{"formula": "AgBi6O20P4", "sg": "#2", "xc": "r2SCAN meta-GGA", "avg. Bader charge (Ag) [e]": 1.10, "avg. Bader charge (Bi) [e]": 2.05, "avg. Bader charge (P) [e]": 3.86, "avg. Bader charge (O) [e]": -1.44}
{"formula": "CaCoN3", "sg": "#51", "xc": "r2SCAN meta-GGA", "avg. Bader charge (Ca) [e]": 1.51, "avg. Bader charge (Co) [e]": 0.79, "avg. Bader charge (N) [e]": -0.77}
{"formula": "N4NpSm3", "sg": "#13", "xc": "r2SCAN meta-GGA", "avg. Bader charge (Sm) [e]": 1.76, "avg. Bader charge (Np) [e]": 1.99, "avg. Bader charge (N) [e]": -1.82}
{"formula": "Sc5Se7", "sg": "#12", "xc": "r2SCAN meta-GGA", "avg. Bader charge (Sc) [e]": 1.77, "avg. Bader charge (Se) [e]": -1.26}
{"formula": "HfMo2Nb6", "sg": "#12", "xc": "r2SCAN meta-GGA", "avg. Bader charge (Hf) [e]": 0.95, "avg. Bader charge (Nb) [e]": 0.13, "avg. Bader charge (Mo) [e]": -0.86}
{"formula": "Ag3Ga3Y", "sg": "#11", "xc": "r2SCAN meta-GGA", "avg. Bader charge (Y) [e]": 1.64, "avg. Bader charge (Ag) [e]": -0.33, "avg. Bader charge (Ga) [e]": -0.22}
{"formula": "AsCuO6Pd", "sg": "#163", "xc": "r2SCAN meta-GGA", "avg. Bader charge (Cu) [e]": 1.47, "avg. Bader charge (Pd) [e]": 1.58, "avg. Bader charge (As) [e]": 2.84, "avg. Bader charge (O) [e]": -0.98}
{"formula": "talc-1A (H2Mg3O12Si4)", "xc": "r2SCAN+rVV10", "avg. Bader charge (Mg) [e]": 1.76, "avg. Bader charge (H) [e]": 0.58, "avg. Bader charge (Si) [e]": 3.35, "avg. Bader charge (O) [e]": -1.65}
{"formula": "YScIn2", "sg": "P4/mmm", "xc": "r2SCAN meta-GGA", "avg. Bader charge (Y) [e]": 1.34, "avg. Bader charge (Sc) [e]": 1.24, "avg. Bader charge (In) [e]": -1.29}
{"formula": "Y2NiIr3", "sg": "R-3m", "xc": "r2SCAN meta-GGA", "avg. Bader charge (Y) [e]": 1.68, "avg. Bader charge (Ni) [e]": -0.16, "avg. Bader charge (Ir) [e]": -1.07}
{"formula": "AgPdPtO4", "sg": "Imma", "xc": "r2SCAN meta-GGA", "avg. Bader charge (Ag) [e]": 0.75, "avg. Bader charge (Pd) [e]": 1.21, "avg. Bader charge (Pt) [e]": 1.59, "avg. Bader charge (O) [e]": -0.89}
{"formula": "In3La3Zn2", "sg": "#71", "xc": "r2SCAN meta-GGA", "avg. Bader charge (La) [e]": 1.19, "avg. Bader charge (Zn) [e]": -0.58, "avg. Bader charge (In) [e]": -0.80}